Calculated properties

Task: estimate the r2SCAN+rVV10 result for a Ti atom (in I2Ti; bonded to 2 I, and to 2 O of the surface) of the adsorbed product of the step O-H* + O-TiI3* → (O)2TiI2* + HI (earlier: TiI4 binds at O-H and loses I as HI) on amorphous SiO2 with 4.1 OH per nm² (coverage 0.69 per nm²) (remark: one small patch, and a learned potential made the glass; the surface is metastable, as it has a lower form; the product may have lower forms).
Answer: minimum Ti–I bond length 2.56 Å, longest Ti–I bond length 2.58 Å, minimum adsorbate–substrate bond length d(Ti–O) 1.77 Å, longest Ti–O(surf) bond length 1.79 Å and z coordinate relative to the highest non-hydrogen atom of the slab without adsorbate 0.2 Å